Calculations on Sn solute at the Ir Σ5(210)[001] STGB (fcc) (with 1.21 solute atoms per square nanometre) with r²SCAN (remark: this method missed its lab check) yield a strongest-binding-site segregation energy, relative to the most stable site in bulk Ir (negative if bound) of -1.01 eV.